Simulation summary

## 3R-MoS2, Ru_Mo defect, atoms exchanged with reservoirs of the pure elements
DFT-HSE06 results
remark: a lower state may be missing; a hybrid suits this metal reservoir poorly; not checked against measurements
defect formation energy of the -1 charge state for E_F at the valence band edge: 3.85 eV

## ZnInGaO4 (space group R3m), Pt_i defect, under the most favourable growth conditions for the dopant, Δμ_Pt = 0 eV relative to the elemental phase
r2SCAN with HSE06 band edges results
remark: a lower state may be missing; not checked against measurements
defect formation energy of the +2 charge state for E_F at the valence band edge: -0.09 eV
defect formation energy with E_F halfway between the VBM and CBM: 2.94 eV

## Pb2ZrTiO6 (space group R3m), Ru_Ti defect, atoms exchanged with reservoirs of the pure elements
DFT-HSE06 results
remark: a hybrid suits this metal reservoir poorly; not checked against measurements
defect formation energy of the -1 charge state for E_F at the valence band edge: 8.92 eV
defect formation energy of the -2 charge state for E_F at the valence band edge: 11.67 eV
defect formation energy of the -4 charge state for E_F at the valence band edge: 19.38 eV

## rhombohedral YOF (space group R-3m), Ta on Y's site, in the growth that favours it most, with chemical potentials relative to the elements of 0 eV for Ta and -3.03 eV for Y
r2SCAN with HSE06 band edges results
remark: an unsure finite-size correction; not checked against measurements
defect formation energy of the -4 charge state for E_F at the valence band edge: 28.11 eV

## 4H-SiC (space group P63mc), Sc_Si defect, Wyckoff site 2a, coordination number 4 with C ligands, mean distance 1.88 Å, optimal growth conditions for this dopant, elemental-referenced chemical potentials -1.22 eV (Sc) and -0.53 eV (Si)
r2SCAN with HSE06 band edges + a polaron self-interaction correction results
remark: not checked against measurements
defect formation energy of the 0 charge state for E_F at the valence band edge: 3.49 eV

## Bi3SbTe6 (space group R-3m), Al_i defect, ordered phase of the alloy, optimal growth conditions for incorporation, Al chemical potential -1.02 eV relative to its elemental reference
r2SCAN+rVV10 with HSE06 band edges results
remark: a lower state may be missing; not checked against measurements
defect formation energy of the +3 charge state for E_F at the valence band edge: 0.02 eV
defect formation energy of the +1 charge state for E_F at the valence band edge: 0.78 eV
defect formation energy with E_F halfway between the VBM and CBM: 1.06 eV

## ordered Ge0.25Si0.75 (space group P-4m2), H_Ge defect, ordered alloy, at the chemical-potential limit that minimizes the defect formation energy, μ_H = -0.71 eV and μ_Ge = 0 eV referenced to the elements
r2SCAN with HSE06 band edges results
remark: the defect may not keep this charge in a larger cell; not checked against measurements
defect formation energy of the +1 charge state for E_F at the valence band edge: 4.31 eV
defect formation energy of the -2 charge state for E_F at the valence band edge: 6.06 eV

## monoclinic ZrO2 (space group P21/c), Hf on Zr's site, in the growth that favours it most, with chemical potentials relative to the elements of -0.57 eV for Hf and -0.41 eV for Zr
r2SCAN with HSE06 band edges results
remark: not checked against measurements
defect formation energy of the 0 charge state for E_F at the valence band edge: 0.01 eV
defect formation energy with E_F halfway between the VBM and CBM: 0.01 eV

## rutile MgF2, Fe_Mg defect, best-case growth conditions for incorporation, μ_Fe = 0 eV and μ_Mg = -4.35 eV with the elemental standard states as zero
r2SCAN with HSE06 band edges results
remark: an unsure finite-size correction; not checked against measurements
defect formation energy of the +2 charge state for E_F at the valence band edge: -4.33 eV

## CdTe, Cu_Cd defect, best-case growth conditions for incorporation, μ_Cu = -0.14 eV and μ_Cd = -1.03 eV with the elemental standard states as zero
r2SCAN+rVV10 with HSE06 band edges results
remark: not checked against measurements
defect formation energy of the 0 charge state for E_F at the valence band edge: 0.65 eV
defect formation energy of the -1 charge state for E_F at the valence band edge: 1.16 eV
defect formation energy with E_F halfway between the VBM and CBM: 0.38 eV

## α-SnO (space group P4/nmm), Au_i defect, under the most favourable growth conditions for the dopant, Δμ_Au = -0.32 eV relative to the elemental phase
r2SCAN+rVV10 with HSE06 band edges + a hydrogenic model with r2SCAN's band mass results
remark: an unsure finite-size correction; a lower state may be missing; not checked against measurements
defect formation energy of the 0 charge state for E_F at the valence band edge: 2.46 eV

## alpha-Al2O3, Au_i defect, atoms exchanged with reservoirs of the pure elements
DFT-HSE06 results
remark: a lower state may be missing; not checked against measurements
defect formation energy of the -1 charge state for E_F at the valence band edge: 18.52 eV

## Ta3N5 (space group Cmcm), F_i defect, at Δμ(F) = -3.83 eV vs. the element
r2SCAN with HSE06 band edges results
remark: a lower state may be missing; not checked against measurements
defect formation energy of the +2 charge state for E_F at the valence band edge: -0.10 eV
defect formation energy of the -1 charge state for E_F at the valence band edge: 3.04 eV

## WO3 (space group P21/c), interstitial H, in the growth that favours it most, with chemical potentials relative to the elements of -0.71 eV for H
r2SCAN with HSE06 band edges + a hydrogenic model with r2SCAN's band mass results
remark: a lower state may be missing; not checked against measurements
defect formation energy of the 0 charge state for E_F at the valence band edge: 0.59 eV

## GaN, Ti_Ga defect, best-case growth conditions for incorporation, μ_Ti = -2.6 eV and μ_Ga = 0 eV with the elemental standard states as zero
r2SCAN with HSE06 band edges + a polaron self-interaction correction results
remark: not checked against measurements
defect formation energy of the 0 charge state for E_F at the valence band edge: 1.74 eV

## beta-Si3N4 (space group P63/m), Ca_Si defect, best-case growth conditions for incorporation, μ_Ca = -2.37 eV and μ_Si = -1.6 eV with the elemental standard states as zero
r2SCAN with HSE06 band edges results
remark: not converged with the cell's size; not checked against measurements
defect formation energy of the 0 charge state for E_F at the valence band edge: 6.62 eV
defect formation energy of the -1 charge state for E_F at the valence band edge: 7.85 eV
defect formation energy of the -2 charge state for E_F at the valence band edge: 10.05 eV
defect formation energy with E_F halfway between the VBM and CBM: 4.29 eV

## alpha-quartz GeO2 (space group P3121), B on Ge's site, in the growth that favours it most, with chemical potentials relative to the elements of -4.7 eV for B and -3.08 eV for Ge
r2SCAN with HSE06 band edges + a polaron self-interaction correction results
remark: not checked against measurements
defect formation energy of the 0 charge state for E_F at the valence band edge: 2.08 eV

## MgO, As_i defect, under the most favourable growth conditions for the dopant, Δμ_As = 0 eV relative to the elemental phase
r2SCAN with HSE06 band edges results
remark: a lower state may be missing; not checked against measurements
defect formation energy of the +2 charge state for E_F at the valence band edge: 4.84 eV
defect formation energy of the +1 charge state for E_F at the valence band edge: 8.03 eV
defect formation energy of the 0 charge state for E_F at the valence band edge: 12.06 eV
defect formation energy of the -1 charge state for E_F at the valence band edge: 15.98 eV
defect formation energy of the -2 charge state for E_F at the valence band edge: 22.20 eV

## m-HfO2, B_O defect, 4e site, 3×Hf + 1×O coordination, d_avg = 2.19 Å, μ_i = μ_i(pure element)
DFT-HSE06 results
remark: not checked against measurements
defect formation energy of the +3 charge state for E_F at the valence band edge: -2.62 eV
defect formation energy of the +1 charge state for E_F at the valence band edge: 4.75 eV
defect formation energy of the 0 charge state for E_F at the valence band edge: 9.25 eV
defect formation energy of the -1 charge state for E_F at the valence band edge: 13.77 eV
defect formation energy of the -3 charge state for E_F at the valence band edge: 23.42 eV

## ordered Ga0.125Al0.875N (space group Cm), La_Ga defect, ordered alloy, at the chemical-potential limit that minimizes the defect formation energy, μ_La = -2.21 eV and μ_Ga = -0.27 eV referenced to the elements
r2SCAN with HSE06 band edges + a polaron self-interaction correction results
remark: not converged with the cell's size; not checked against measurements
defect formation energy of the +1 charge state for E_F at the valence band edge: 2.58 eV

## hexagonal BN, Pd_B defect, best-case growth conditions for incorporation, μ_Pd = 0 eV and μ_B = -1.77 eV with the elemental standard states as zero
r2SCAN+rVV10 with HSE06 band edges results
remark: not converged with the cell's size; the defect may not keep this charge in a larger cell; an unsure finite-size correction; not checked against measurements
defect formation energy of the +2 charge state for E_F at the valence band edge: 6.23 eV

## Cu2O (space group Pn-3m), Gd_Cu defect, best-case growth conditions for incorporation, μ_Gd = -7.02 eV and μ_Cu = 0 eV with the elemental standard states as zero
r2SCAN with HSE06 band edges results
remark: not converged with the cell's size; the guest's 4f shell is frozen; not checked against measurements
defect formation energy of the +2 charge state for E_F at the valence band edge: 1.84 eV
defect formation energy with E_F halfway between the VBM and CBM: 3.87 eV

## 2H-MoTe2 (space group P63/mmc), Sn on Te's site, in the growth that favours it most, with chemical potentials relative to the elements of -0.21 eV for Sn and -0.35 eV for Te
r2SCAN+rVV10 with HSE06 band edges results
remark: not checked against measurements
defect formation energy of the 0 charge state for E_F at the valence band edge: 1.90 eV
defect formation energy of the -1 charge state for E_F at the valence band edge: 2.54 eV
defect formation energy of the -2 charge state for E_F at the valence band edge: 3.51 eV
defect formation energy with E_F halfway between the VBM and CBM: 1.90 eV

## InP, Se_P defect, best-case growth conditions for incorporation, μ_Se = -1.31 eV and μ_P = -0.71 eV with the elemental standard states as zero
r2SCAN+rVV10 with HSE06 band edges + a hydrogenic model with r2SCAN's band mass results
remark: not checked against measurements
defect formation energy of the 0 charge state for E_F at the valence band edge: 0.61 eV